Simulation summary

PW91 run on A-type Sc2O3, (0001) surface plane, 11.1 Å thin film finished: electron affinity = 3.14 eV
PET-MAD-S 1.6+D3(BJ) (machine-learned potential) run on AlGa2BN4 [Amm2] (remark: doubtful: the cell is unstable against strain in DFT) finished: bulk modulus = 224 GPa
DFT (PBEsol) run on orthorhombic CuSe2, substitutional Ag on the Cu site (Ag(Cu)), substituted fraction x = 1/8 finished: lattice constant a = 4.993 Å, lattice constant b = 6.158 Å, lattice constant c = 3.764 Å, mean distance from the doped site to its 6 nearest neighbours = 2.676 Å, change in volume per atom = 2.249 %
PW91 run on Ge2SiN4 [Cc, monoclinic], neutral Ge monovacancy (V(Ge)) (site 2 of 2), 28-atom supercell, elemental reference states (remark: doubtful: it includes the strain energy of another functional's geometry) finished: defect formation energy = 7.02 eV